Calculated properties

At the rev-vdW-DF2 level, an ordered monolayer of the carboxylic acid C12H22O2 (R-COOH → RCOO* + ½ H2, R = undec-10-enyl) on bare Pt(111) (5 molecules per nm², 1 per cell) (remark: this kind of calculation missed its lab check) shows a monolayer thickness d between the uppermost atoms of the uncoated substrate and of the molecules, neglecting H of 14.8 angstrom.
According to rev-vdW-DF2, an ordered monolayer of the alcohol C12H26O (R-OH → RO* + ½ H2, R = dodecyl) on bare Co(0001) (3.81 molecules per nm², 1 per cell) (remark: this kind of calculation missed its lab check) has a monolayer thickness d between the uppermost atoms of the uncoated substrate and of the molecules, neglecting H of 12.3 angstrom.